First-principles data

Task: estimate the HSE06 on r2SCAN geometries result for an O atom (neighbours Zn at 2.08 Å (which has 5 O), Zn at 2.09 Å (4 O), In at 2.12 Å (5 O), In at 2.12 Å (6 O); 2.42 Å from the defect) at interstitial H (charge 0; as H on metal; nearest metals Zn at 1.8 Å, Zn at 1.8 Å, Zn at 1.9 Å, Zn at 2.8 Å and In at 3.2 Å) in amorphous ternary oxide containing indium and zinc in a mole ratio of 1 to 2 (remark: a learned potential made the glass; this form is never the stable one in HSE06).
Answer: oxygen-17 isotropic hyperfine coupling (HFC) -29.6 MHz, ¹⁷O hyperfine tensor eigenvalue closest to zero -13.6 MHz, intermediate-magnitude principal value of the ¹⁷O hyperfine tensor -13.7 MHz and principal value of A(¹⁷O) with the largest magnitude -61.4 MHz

Task: estimate the r2SCAN+rVV10 result for Pca2₁ HfO<sub>2</sub> with 3.12% Sc on cation sites and 1.56% F on anion sites (mechanically free, single Hf<sub>31</sub>ScO<sub>63</sub>F SQS, monodomain, long axis as 1, polarization as 3, sign of P taken from the fluorite reference) (remark: not checked against measurements).
Answer: d33 piezoelectric coefficient -2.0 pm/V, d31 piezoelectric coefficient -2.5 pm/V, d32 piezoelectric coefficient -1.9 pm/V, d15 piezoelectric coefficient -2.4 pm/V, d24 piezoelectric coefficient 6.3 pm/V and effective piezoelectric coefficient d33,f of a clamped film along c -3.31 pm/V

Task: estimate the ωB97M-V/SMD//B3LYP-D4 with no outer waters result for the aqueous [Sb(C<sub>4</sub>H<sub>4</sub>O<sub>6</sub>)(OH)(H<sub>2</sub>O)] complex (seesaw, singlet, ligand bound by 1 alcohol O and 1 carboxyl O, protonated at alcohol O and carboxyl O; ligand, in any protonation state: L-tartrate).
Answer: Wiberg bond order from Sb to the ligand's alcohol O 0.62, Wiberg bond order of the Sb–O(carboxyl) bond 0.52, Wiberg index for the antimony–hydroxide bond 0.69 and Sb–OH2 Wiberg bond index 0.20

Task: estimate the PBEsol + Landauer transport result for tungsten on the Al sublattice at the Σ3 (112)[1-10] symmetric tilt grain boundary in RuAl with the CsCl structure (solute coverage 1.15 atoms/nm²) (remark: the same calculation in r2SCAN missed its lab check on pure metals' clean boundaries; may not be converged).
Answer: change in specific resistance relative to the clean grain boundary 0.060 fΩ m², Sharvin-corrected specific resistance 0.682 fΩ m², average reflection probability R 48.2 % and Landauer conductance per unit area 0.7070 ×10¹⁵ S/m²

Task: estimate the ωB97M-V//ωB97X-D3(BJ) result for the gas-phase dissociation ZnMe(NiPr2) → Zn(NiPr2) + CH3 (remark: not checked against measurements).
Answer: bond strength (BDE, 0 K) 3.31 eV

Task: estimate the DFT (r2SCAN) result for a vacancy on the In sublattice (V<sub>In</sub>) in bixbyite In<sub>2</sub>O<sub>3</sub> (Ia-3) (minimum-energy configuration at every charge state) (remark: not checked against measurements).
Answer: relaxation volume in charge state -3 with the Fermi level at the valence band maximum 8.4 Å^3, relaxation volume for q = -3, E<sub>F</sub> at the CBM -7.8 Å^3, linear strain dependence of the formation energy under in-plane biaxial tension on (001), defect charge -3, Fermi level pinned at the valence band edge -89 meV/%, rate of change of the formation energy with uniaxial-stress tensile strain along [110], q = -3, Fermi energy at the valence band edge, lowest value over orientations -59 meV/% and max. dE_f/dε over orientations (uniaxial stress ∥ [110], tensile ε > 0, q = -3, E<sub>F</sub> = E<sub>VBM</sub>) -1 meV/%

Q: What does ωB97M(2) with measured sublimation enthalpies give for the reaction Ru(CH2CHCH2)2(cod)(g) + 28 O3(g) → Ru(s) + 14 CO2(g) + 11 H2(g) + 28 O2(g) (cod: 1,5-cyclooctadiene) (remark: the same calculation in ωB97M-V missed its lab check)?
A: The enthalpy of reaction at 298 K is -109.70 eV.

Q: What does harmonic transition-state theory on r2SCAN+rVV10//rev-vdW-DF2 give for the reaction SiC* → C* + Si* on Si-terminated NiSi2(111) (remark: the same calculation in rev-vdW-DF2 missed its lab check on barriers; the surface itself rearranges)?
A: The log10 of the forward rate constant in s⁻¹ at 200 °C is 1.1, the log10 of the forward rate constant in s⁻¹ at 300 °C is 3.1, the log10 of the forward rate constant in s⁻¹ at 400 °C is 4.6 and the base-10 logarithm of the per-site reverse rate constant in s⁻¹ at 300 °C and unit coverages is 8.1.